Calculated properties

Compound	Case	Theory	Remark	Single-step Gibbs energy of the transition state relative to separated reactants at 298 K and 1 bar [kJ/mol]	Single-step Gibbs energy of the transition state relative to separated reactants at 500 K and 1 bar [kJ/mol]	Single-step Gibbs energy of the transition state relative to separated reactants at 700 K and 1 bar [kJ/mol]
the gas-phase reaction La(Me-amd)3 + H2O → La(OH)(Me-amd)2 + HMe-amd	Me-amd: N,N'-dimethylacetamidinato	ωB97M-V//PBE0-D3(BJ)	not checked against measurements; the saddle lies below the separated products; the reactants first form a complex; the barrier from the reactants' complex may be much higher	-15	20	55